* Pd3 Pt12 W1 (No. 123): r2SCAN meta-GGA computed band-gap energy 0.00 eV
* F6 In1 V1 Zn1 (No. 5): HSE06 hybrid DFT computed band-gap energy 3.23 eV
* Ba5 Ge2 Te2 (No. 64): HSE06 hybrid DFT computed band-gap energy 0.79 eV
* CsLi(NH2)2 (P6222): HSE06 hybrid DFT computed band-gap energy 3.67 eV
* La1 N2 O1 Ta1 (No. 69): HSE06 hybrid DFT computed band-gap energy 1.62 eV; vs measured: La1 N2 O1 Ta1 (perovskite): optical gap = 2.0 eV (powder, from absorption onset wavelength, diffuse reflectance)
* Ca2Ni3O8 (C2/m): GW (G₀W₀@r2SCAN) computed band-gap energy 2.00 eV
* Al3 Ge2 Hf3 Ni1 (No. 189): r2SCAN meta-GGA computed band-gap energy 0.00 eV
* O6 Ra2 Ti1 Zr1 (No. 225): HSE06 hybrid DFT computed band-gap energy 3.84 eV